{"formula": "interstitial O near the interface of amorphous ZrO2 on amorphous Al2O3", "case": "2.7 Å into the amorphous ZrO2 from interface 1, bonded to 1 Al + 1 O at charge +2, bonded to 3 Al at charge -2", "xc": "hybrid DFT (HSE06)", "remark": "one site in one model; includes a wider rearrangement of the stack; the defect moves or rebonds away from this site; not converged with the cell's size; its depth differs with its charge; this method missed its lab check", "transition level above valence band of amorphous ZrO2 (0/-2) [eV]": 1.76, "transition level below conduction band of amorphous ZrO2 (0/-2) [eV]": 3.30, "transition level above valence band of amorphous Al2O3 (0/-2) [eV]": 1.81, "transition level below conduction band of amorphous Al2O3 (0/-2) [eV]": 3.63}